Formula  Space group  Theory  Net moment [μB/atom]
Ca2FeO3  P-3m1  r²SCAN  0.7